Simulation summary

| compound | symmetry | system | method | remark | result |
|---|---|---|---|---|---|
| α-Li3BN2 | - | under an applied pressure of 5 GPa | SOGGA | - | lowest optical phonon frequency at Γ (imaginary shown as negative) 111.9 1/cm |
| Cd3Ga2 | P-3m1 | - | HISS+SOC | - | lowest optical phonon frequency at Γ (imaginary shown as negative) 50.42 1/cm |
| PbK2GeBr6 | R3 | under an applied pressure of 3 GPa | PET-MAD-S 1.6 (machine-learned potential) | doubtful | lowest optical phonon frequency at Γ (imaginary shown as negative) 18.04 1/cm |
| CrB-type VB | Cmcm | [010] axis strained uniaxially by -1.6% | PBEsol | - | lowest optical phonon frequency at Γ (imaginary shown as negative) 289.5 1/cm |
| LuCaNaH6 | P-6 | under an applied pressure of 2.5 GPa | HSE06 | - | lowest optical phonon frequency at Γ (imaginary shown as negative) 52.59 1/cm |
| SrBePH | P3m1 | - | HSE06 | - | lowest optical phonon frequency at Γ (imaginary shown as negative) 190.8 1/cm |
| ordered InAs0.8Sb0.2 | R3m | - | PBEsol | - | lowest optical phonon frequency at Γ (imaginary shown as negative) 26.81 1/cm |
| ordered Ta2.5Nb0.5C2 | P4/m | under an applied pressure of 6 GPa | PBEsol | - | lowest optical phonon frequency at Γ (imaginary shown as negative) 97.34 1/cm |
| Hf2PbCaO6 | Imm2 | +3% equibiaxial strain in (100), other strain components zero | PBEsol | - | lowest optical phonon frequency at Γ (imaginary shown as negative) -57.37 1/cm; mean clamped-ion dielectric constant 5.430; polarization-averaged long-wavelength refractive index 2.330 |
| CsRbLi2Zn2O4 | C222 | -1% uniaxial strain along [001] | r2SCAN | - | lowest optical phonon frequency at Γ (imaginary shown as negative) 50.07 1/cm; mean clamped-ion dielectric constant 3.416; polarization-averaged long-wavelength refractive index 1.848 |
| Ti2CuPb | P4/mmm | - | PBEsol | - | lowest optical phonon frequency at Γ (imaginary shown as negative) 103.6 1/cm |
| ordered AlP0.6As0.2Sb0.2 | R3m | - | r2SCAN | - | lowest optical phonon frequency at Γ (imaginary shown as negative) 51.05 1/cm |
| ordered Ba0.25Sr0.75NiSi | I4mm | - | r2SCAN | - | lowest optical phonon frequency at Γ (imaginary shown as negative) 73.95 1/cm |
| NbLa2KO6 | C2/m | (001) biaxial strain, ε = +1% | PET-MAD-S 1.6 (machine-learned potential) | - | lowest optical phonon frequency at Γ (imaginary shown as negative) 88.79 1/cm |
| Cu2AuSbS4 | I-42m | [001] axis strained uniaxially by +1% | PET-MAD-S 1.6 (machine-learned potential) | - | lowest optical phonon frequency at Γ (imaginary shown as negative) -32.30 1/cm |
| Fe4Al3Ge | P4/mmm | - | PBEsol | - | lowest optical phonon frequency at Γ (imaginary shown as negative) 122.7 1/cm |